La3AuAl3Si2 (10-10) surface (P-62m), 12.5 Å thick film / HSE06 hybrid DFT / E_vac − EF 2.43 eV
trigonal barium silicide (10-11) surface, 11.6 Å thick film / r2SCAN meta-GGA / E_vac − EF 2.96 eV